Computed values

Within HISS, a near-interface Si dangling bond backed by three O, SiO₂ on Si₀.₇₅Ge₀.₂₅(110) strained to Si (4.3 Å into the amorphous SiO2 from interface 2, total charge 0, reaction: Si-H + HCl → Si-Cl + H2) (remark: one path at one site in one model; an end point may not be fully relaxed; not checked against measurements) is found to have an energy of the transition state relative to the neutral passivated site alone and HCl in the gas of 2.31 eV, an energy of the final state relative to the neutral passivated site alone and HCl in the gas of -0.36 eV and a reaction energy from separated reactants to separated products of -0.48 eV.